DFT results

Formula, Case, Method, Remark, Effective Hubbard correlation energy U of the defect at charge +1 [eV]
interstitial C near the interface between nitrided SiO2 and the polar faces of 4H-SiC, "0.4 Å into the 4H-SiC from interface 1, the Si face, (0001), of 4H-SiC against nitrided SiO2, bonded to 4 Si at charge +2, bonded to 4 Si at charge -2", TASK, one site in one model; the defect moves or rebonds away from this site; a charge may be bound only by the small cell; its depth differs with its charge; the same calculation in HSE06 missed its lab check, 0.64